Computed values

We ran r2SCAN meta-GGA on interstitial H at the coincidence interface of Si-terminated NiSi2(111) with Ti-terminated TiN(111) (most stable site, solute coverage 1 atom per 0.88 nm², 7:12 coincidence cell, 10.9° rotation, TiN strained -2.8% and -2.8%) (remark: an idealized interface, with no sites tried inside the TiN) and found that its minimum H-Ti distance from the solute is 1.85 Å, its minimum H-Ni distance from the solute is 2.33 Å, its minimum H-Si distance from the solute is 2.50 Å, its net atomic charge of the H solute (Bader) is -0.61 e and its Voronoi volume of the H solute is 9.8 Å^3.